First-principles data

PbFCl-type europium oxide chloride by DFT-PBEsol → a-axis lattice constant 3.917 Å, unit-cell edge length c 6.709 Å [measured: a = 3.965 Å (PbFCl type)]